HSE06 on r2SCAN geometries predicts that an O atom (bonded to 3 Ga; 3.17 Å from the defect) at interstitial H (charge -1; as a hydroxyl; nearest metals Ga at 2.4 Å, Ga at 2.7 Å, Ga at 3.6 Å, Ga at 3.7 Å and Ga at 3.7 Å) in amorphous Ga2O3 (a-Ga2O3) (remark: such values missed their lab check; a learned potential made the glass; metals trap two of the electrons, and in HSE06 such forms are almost never as stable as charge +1) has a NQCC C_Q for ¹⁷O of 5.63 MHz.
ωB97M-V//ωB97X-D3(BJ) predicts that the gas-phase reaction MoH2Cp2 + Si(OH)4 → MoH2(OSi(OH)3)Cp + CpH (second reactant: a molecular model of a silanol, in a model with no Si-H; surface modeled: silica) has an Eckart-barrier tunneling enhancement factor at the highest saddle point at 100 °C of 3.3, an Eckart-barrier tunneling enhancement factor at the highest saddle point at 200 °C of 2.1, an Eckart-barrier tunneling enhancement factor at the highest saddle point at 300 °C of 1.6 and an Eckart-barrier tunneling enhancement factor at the highest saddle point at 400 °C of 1.4.
rev-vdW-DF2 gives Al(CH3)BrCl adsorbate on Al-terminated γ-TiAl (110) (remark: this method missed its lab check) a chemisorption or physisorption energy (negative if bound) of -1.76 eV and a formation energy w.r.t. Al(s) + HBr(g) + CH4(g) + HCl(g) + H2(g) of -3.29 eV.
RPBE on rescaled r2SCAN geometries gives a freestanding 0.49 nm thick membrane with (100) surface orientation, made of dinickel silicide (Ni2Si) [Pnma, #62] (12 atomic planes thick, nickel outermost on each side, initially 0.63 Å from the nickel plane beneath, conduction along [010] at 300 K) (remark: not checked against measurements) a ballistic Landauer conductance per unit width at μ − EF = -0.2 eV of 5.95 G₀/nm, a ballistic Landauer conductance per unit width at μ − EF = -0.1 eV of 5.03 G₀/nm, a ballistic Landauer conductance per unit width at μ − EF = +0.1 eV of 4.93 G₀/nm and a ballistic Landauer conductance per unit width at μ − EF = +0.2 eV of 4.92 G₀/nm.
HSE06-D3(BJ) on r2SCAN+rVV10 geometries gives a free-standing h-BN monolayer with one HCl molecule on it and a four-atom pore (one N and its three neighbours removed) whose 6 edge atoms are replaced by O (remark: r2SCAN+rVV10 missed its lab check on the few such cases measured; partly strain, at r2SCAN+rVV10's lattice constant) a relative energy of the membrane-crossing TS (free gas + sheet = 0) of 1.69 eV and a translocation barrier measured from the physisorption minimum of 2.05 eV.
CCSD(T)//PBE0-D3(BJ) gives the gas-phase reaction Ti(C5Me5)(OMe)3 + HF → Ti(C5Me5)F(OMe)2 + MeOH (remark: not checked against measurements) a heat of reaction at 298 K (ΔH, negative if exothermic) of -38.9 kJ mol⁻¹.
detailed balance with unit sticking on optB88-vdW//rev-vdW-DF2 gives TiBr4/C49-TiSi2(021) (Si-terminated, a < c < b) (remark: the same calculation in rev-vdW-DF2 missed its lab check on binding energies; some starts fell apart, so it may be short-lived) a log10 of the desorption rate constant in s⁻¹ at 200 °C of 10.1, a log10 of the desorption rate constant in s⁻¹ at 300 °C of 11.2 and a log10 of the desorption rate constant in s⁻¹ at 400 °C of 11.9.
ωB97M-V//ωB97X-D3(BJ) predicts that the gas-phase ion-pair formation e⁻ + ZrCl3(OiPr) → ZrCl2(OiPr)⁺ + Cl⁻ + e⁻ (remark: not checked against measurements) has a thermochemical reaction threshold ΔE(0 K) of 8.42 eV.